Computed values

scandium tantalate (C2/c) was studied in DFT-r2SCAN, where its formation energy equals -3.4 eV atom⁻¹. ordered Cd0.5Zn0.5S0.5Se0.5 (Pmc21) (-1.2% [010] uniaxial strain) was studied in DFT-PBEsol, where its mean atomic volume equals 23 Å³ per atom.